Hf4In3C2 [P-6m2, No. 187] / r2SCAN, quasi-harmonic to first order / thermal expansion coefficient along the c axis at room temperature calculated with r2SCAN: 7.2 ppm/K
Ta4Ag3Al4C2 [P-3m1] / r2SCAN, quasi-harmonic to first order / thermal expansion coefficient along the c axis at room temperature calculated with r2SCAN: 10.9 ppm/K
Sc2Os [I4/mmm, No. 139] / r2SCAN, quasi-harmonic to first order / thermal expansion coefficient along the c axis at room temperature calculated with r2SCAN: 12.9 ppm/K